Calculated properties

beta-NaFeO2-type zinc germanium nitride; Boltzmann equation in the hybrid HSE06; share of the lattice thermal conductivity that is tunnelling between modes at 300 K by the Boltzmann equation in HSE06 0.34 %; ratio of the best direction's lattice thermal conductivity to the worst's at 300 K by the Boltzmann equation in HSE06 1.08; lattice thermal conductivity in its worst direction at 300 K by the Boltzmann equation in HSE06 62.87 W/(m K); mean width of the phonons, as a share of their frequency, at 300 K by the Boltzmann equation in HSE06 0.71 %; mean lattice thermal conductivity in HSE06 at 300 K 64.8 W/(m K)
ordered Mg0.4Cd0.2Zn0.4S (I-4m2, no. 119); DFT-HSE06; calculated band gap 3.43 eV
Hf3Cu4Si2 (P-62m); DFT-r2SCAN; spin polarisation of the current, negative for the minority spin 0.00 %; lowest plasma frequency of any direction 2.45 eV; highest plasma frequency of any direction 2.51 eV; resistivity times mean free path 27.2 10⁻¹⁶ Ω m²; resistivity times mean free path, along the best axis 26.6 10⁻¹⁶ Ω m²; resistivity times mean free path, along the worst axis 27.6 10⁻¹⁶ Ω m²
B6As (R-3m); DFT-r2SCAN; lattice thermal conductivity in its best direction at 300 K by the Boltzmann equation in r2SCAN 147.90 W/(m K); rise in the lattice thermal conductivity in r2SCAN at 300 K with one isotope of each element 8.0 %
GdGaO3 (Pnma); DFT-HSE06; largest atomic moment 6.87 μB; magnetisation 0.00 T; lead of parallel spins over the best other order -1 meV per magnetic atom
RbAgSn (I4/mmm); DFT-r2SCAN; calculated band gap 0.00 eV
TiCu5 (F-43m, no. 216), (110) facet; DFT-r2SCAN; surface energy 1.75 J/m²
GdSbTe3 (R3m, no. 160), (11-20) facet; DFT-r2SCAN; surface energy 0.51 J/m²
MgZrNb2O8 (P2, no. 3), (110) facet; DFT-r2SCAN; surface energy 1.37 J/m²
Cd6PdO8 (Fm-3m, no. 225), (311) facet; DFT-r2SCAN; surface energy 1.41 J/m²
BaAu2GeSe4 (I222, no. 23); a photodiode's simulation (drift-diffusion, with HSE06's gap and carriers and r2SCAN+rVV10's spectrum) (remark: without piezoelectric scattering); photodiode bandwidth 2.53 GHz; bandwidth-efficiency product 0.37 GHz; saturation current density 468.3 A/cm²
BaZnTe2O7 (Ama2, no. 40); DFT-r2SCAN; lattice thermal conductivity in its best direction at 300 K by the Boltzmann equation in r2SCAN 4.56 W/(m K)